amorphous SiO2 bearing 4.1 OH groups per square nanometer, adsorbed product of the step O-H* + (O)2InMe* → (O)3In* + CH4 (earlier: InMe3 binds at O-H and loses Me as CH4, then the grafted group loses Me as CH4 to another O-H), areal coverage of 0.69 per square nanometer | r²SCAN on r²SCAN+rVV10 geometries (remark: one small patch, and a learned potential made the glass; the surface is metastable, as it has a lower form; the product may have lower forms) | change in the vacuum energy level from the adsorbate-free to the adsorbate-covered surface 0.15 eV